We ran DD-PBE0 on O_i defect in amorphous In-Ga-Zn oxide, cation ratio In:Ga:Zn = 1:1:2 (at a site where it rests at charge 0 as a peroxide ion, with O bonded to Ga at 2.13 Å, Zn at 2.16 Å, In at 2.22 Å, and O bonded to Ga at 1.91 Å, Zn at 2.10 Å, Zn at 2.11 Å) (remark: a learned potential made the glass; not checked against measurements, and a related check on crystals missed; a single hole may be bound too weakly; one site in one model) and found that its E_c − ε(0/-) is 1.04 eV and its ε(0/-) − E_v is 2.34 eV.

When iron in an interstitial position next to substitutional aluminum (Feᵢ–Al_Si) in diamond cubic silicon (Fd3̄m) (charge 0, spin 3/2, about Cs symmetry, nucleus: Si with 3 Si at 2.34 to 2.35 Å, 1 Al at 2.47 Å and 1 Fe at 2.76 Å, 2.76 Å from the atom with the most spin, mean of 2 alike) is calculated with r²SCAN on HSE06 geometries (remark: the isotropic part lacks core polarization), the Fermi-contact hyperfine coupling a for silicon-29 is -11.1 MHz and the ²⁹Si anisotropic hyperfine parameter b (with A∥ = a + 2b) is -0.75 MHz.

We ran r2SCAN on an O atom (neighbours Zn at 1.88 Å (which has 3 O), Zn at 2.05 Å (4 O), Zn at 2.06 Å (4 O), In at 2.19 Å (6 O); 3.36 Å from the defect) at an O vacancy holding one H (charge +1; as H on metal; the missing O was bonded to 1 In and 3 Zn; nearest metals Zn at 1.9 Å, Zn at 1.9 Å, Zn at 2.5 Å, In at 2.7 Å and In at 3.3 Å) in amorphous In-Zn oxide (In:Zn = 1:3) (remark: not checked against measurements; a learned potential made the glass; the structure isn't a minimum in HSE06; without the cell's charged background, about 0.2 eV higher per unit of positive charge; with the core hole its sign may differ) and found that its O 1s BE shift (initial state only) vs. mean O BE of the defect-free film is 0.60 eV and its initial-state chemical shift of the O 1s XPS binding energy from the same atom's defect-free value is 0.30 eV.

When the 11 O atoms (those within 4 Å of the defect) at an O vacancy (charge +2; the missing O was bonded to 1 In, 1 Ga and 1 Zn; nearest metals Zn at 2.0 Å, In at 2.3 Å, Ga at 2.5 Å, Zn at 3.1 Å and In at 3.3 Å) in a-InGaZnO₄ (cooling rate 270 K/ps) is calculated with r2SCAN (remark: not checked against measurements; a learned potential made the glass; without the cell's charged background, about 0.2 eV higher per unit of positive charge), the mean O 1s ΔBE (initial state, same atoms, defective minus defect-free) is 0.23 eV.

When silicon-site zirconium (ZrSi) in alpha-quartz silicon dioxide (P3₂21) (net spin 0 μB at charge 0 and 1 μB at charge -1) is calculated with HISS (remark: the same atoms are lower as another defect; such values missed their lab check), the vertical excitation energy from the defect level to the CBM, initial charge state -1 is 2.43 eV and the vertical transition energy for radiative hole capture, initial charge state -1 is 6.55 eV.

When [PtCl₃(OH)₃]2− in water (octahedral, singlet) is calculated with B3LYP-D4/C-PCM with no outer waters, the bond length d(Pt-Cl) is 2.385 Å and the d(Pt–OH) is 2.015 Å.

We ran rev-vdW-DF2 with spin-orbit coupling on a bilayer of H-WSTe (S-W-Te from the bottom) on WSe2 in AbA CaC stacking (sites lettered from the bottom, anions in capitals, strained to a common lattice) (remark: not checked against measurements) and found that its E_v(K) vs. top-surface vacuum level is -3.696 eV, its layer 1 contribution to the VBM (layers counted from the bottom) is 99 %, its layer 2 contribution to the VBM (layers counted from the bottom) is 1 %, its energy of the conduction band bottom at 0.56 of the Γ-to-K line with the top-side vacuum level set to zero is -3.344 eV, its layer-projected weight of the conduction band minimum (CBM) on layer 1 from the bottom is 4 % and its layer-projected weight of the conduction band minimum (CBM) on layer 2 from the bottom is 96 %.

We ran harmonic transition-state theory on rev-vdW-DF2 on the reaction cyclo[C(CCH2)CHCH(O)CHCH]* → cyclo[C(CCH)CHCH(O)CHCH]* + H* on Ru(10-11) (remark: this method missed its lab check on barriers) and found that its log10 of the forward rate constant in s⁻¹ at 200 °C is 9.9, its log10 of the forward rate constant in s⁻¹ at 300 °C is 10.5, its log10 of the forward rate constant in s⁻¹ at 400 °C is 10.9 and its log10 of the site-normalized backward rate constant in s⁻¹ at unit coverages, 300 °C is 6.2.

When an ordered monolayer of the carboxylic acid C19H38O2 (R-COOH → RCOO* + H*, R = octadecyl, H* on a surface anion) on bare monoclinic HfO2(001) (3.79 molecules per nm², 1 per cell) is calculated with optB88-vdW on rev-vdW-DF2 geometries (remark: not checked against measurements; includes a rearrangement of the surface), the grafting energy per molecule from the vapour onto the ungrafted surface (favourable when negative) is -4.56 eV.

We ran r²SCAN-D4//ωB97X-D3(BJ) on gaseous SiCl(OH)3 (name: chlorotrihydroxysilane) (remark: not checked against measurements; the ion is at best metastable) and found that its adiabatic electron affinity (AEA) with the anion as a loose complex of fragments is -0.07 eV and its anion vertical detachment energy (anion consists of loosely bound fragments) is 3.91 eV.

We ran PBEsol on the exchange of a solute Zr atom with a neighboring Cu vacancy in copper (Cu) (Fm3̄m) (2.53 Å jump with fractional vector 0, 0.5, 0.5) (remark: not checked against measurements; may depend on the cell's size) and found that its energy barrier E_b is 0.11 eV.

When imidazole adsorbed on bare Cu2O(111) (coverage 0.81 per nm², intact) is calculated with r²SCAN+rVV10, the adsorption energy E_ads (negative = exothermic) is -1.93 eV.

When an O atom (bonded to C and Hf; accepting an H bond from O; one of 2 alike) of intact adsorbed Hf(OMe)4 on amorphous Al2O3 with 7.2 OH per nm² (coverage 0.90 per nm²) is calculated with r²SCAN+rVV10 (remark: one small patch, and a learned potential made the glass; the surface is metastable, as it has a lower form; partly dissociated, with a bond stretched by over 18%; a bond of the surface opens), the O-C bond distance is 1.41 Å, the O-Hf bond distance is 2.02 Å, the H···acceptor distance of the hydrogen bond accepted from O is 2.26 Å and the z − z(top heavy atom of the adsorbate-free surface) is 0.7 Å.

We ran ωB97M-V//ωB97X-D3(BJ) on gaseous AlCl2(OSiMe3) (name: dichloro(trimethylsiloxo)aluminium) and found that its energy of the relaxed cation relative to the cation at the neutral geometry is -1.00 eV.

When gaseous PH(NHMe)2 (name: bis(methylamino)phosphine) is calculated with binary-encounter-Bethe (BEB) theory on Hartree-Fock orbitals with an ωB97M-V threshold (remark: not checked against measurements), the electron-impact ionisation rate coefficient for Maxwellian electrons at kT = 2 eV is 5.2e-16 m³/s, the electron-impact ionisation rate coefficient for Maxwellian electrons at kT = 3 eV is 3.5e-15 m³/s, the electron-impact ionisation rate coefficient for Maxwellian electrons at kT = 5 eV is 2e-14 m³/s and the electron-impact ionisation rate coefficient for Maxwellian electrons at kT = 10 eV is 1e-13 m³/s.

When In6 cluster on freestanding monolayer MoS₂ with one in 16 top S atoms missing (unreacted with the surface) is calculated with rev-vdW-DF2 (remark: the same calculation in r2SCAN+rVV10 missed its lab check; a larger cell may hold a lower, longer shape; the flat form isn't level), the energy of the heaped or upright form less the flat-lying form is 0.11 eV.

We ran HSE06-D3(BJ)//r²SCAN+rVV10 on the reaction H(g) + Cl* → HCl(g) (abstraction by a radical) at a surface Si atom on strained Si₀.₅Ge₀.₅(001)-(2×1):Cl, lattice-matched in plane to Si (strain −2.0%) (2.36 nm² cell) (remark: r2SCAN+rVV10 missed its lab check on barriers; one random arrangement of the alloy) and found that its activation barrier from the adsorbed state is 0.35 eV, its TS energy vs. separated reactants is 0.34 eV, its activation energy of the reverse reaction starting from the adsorbed products is 0.96 eV and its E_a,overall incl. desorption (largest energy increase from any state to a later one) is 0.35 eV.

We ran r²SCAN+rVV10 with HSE06 band edges on indium-site gallium (GaIn) in zinc-blende indium(III) phosphide (F4̄3m) (with the pure elements as reservoirs) (remark: not checked against measurements) and found that its formation energy (E_F = E_g/2) is -0.15 eV and its stable charge state q at midgap E_F is 0.00 e.

When the gas-phase ion-pair formation e⁻ + GaF3(py) → GaF3⁻ + pyridine⁺ + e⁻ (py: pyridine) is calculated with ωB97M-V//ωB97X-D3(BJ) (remark: not checked against measurements), the reaction threshold energy from thermochemistry at 0 K is 8.99 eV.

We ran detailed balance with unit sticking on optB88-vdW//rev-vdW-DF2 on MoI₃ on (110)-oriented tetragonal MoSi₂ with a mixed Mo/Si terminating layer (remark: the same calculation in rev-vdW-DF2 missed its lab check on binding energies) and found that its log₁₀ of the desorption rate coefficient in s⁻¹ at 200 °C is -40.7, its log₁₀ of the desorption rate coefficient in s⁻¹ at 300 °C is -30.4 and its log₁₀ of the desorption rate coefficient in s⁻¹ at 400 °C is -23.2.

We ran r²SCAN+rVV10//rev-vdW-DF2 on CO_ads → C_ads + O_ads on Mo(110) (O precoverage 10.7 nm⁻²) (1.12 nm² cell) (remark: not checked against measurements; the layer has a lower arrangement that the search missed) and found that its ΔE_rxn (species adsorbed separately) is -1.64 eV.

When GaN (wurtzite), Sc content 8.33% of cation sites ((0001) film at 0% biaxial strain, one quasi-random Ga44Sc4N48 cell) is calculated with HSE06 on r²SCAN+rVV10 geometries (remark: this method missed its lab check), the calculated bandgap (counting any defect levels) is 3.43 eV.

We ran CCSD(T)//ωB97X-D3(BJ) on the gas-phase dissociation ZnH(NEt2) → ZnH + NEt2 (remark: not checked against measurements) and found that its bond strength (BDE, 0 K) is 3.34 eV.

When the gas-phase dissociative electron attachment e⁻ + SnMe3(NHtBu) → SnMe2(NHtBu) + CH3⁻ is calculated with PBE0-D3(BJ)//ωB97X-D3(BJ) (remark: not checked against measurements), the reaction threshold energy from thermochemistry at 0 K is 2.81 eV.